First-principles data

crystal	space group	system	theory	result
BiSbTe	Pnma	free carriers (electrons)	HSE06 + SOC	largest ratio of power factor to scattering time at 600 K with a thermopower of at least 100 μV/K in magnitude 33 ×10¹⁰ W/(m K² s)
BaSrMgP2	Cmc2_1	free carriers (electrons)	r2SCAN + SOC	largest ratio of power factor to scattering time at room temperature with a thermopower of at least 100 μV/K in magnitude 4.5 ×10¹⁰ W/(m K² s)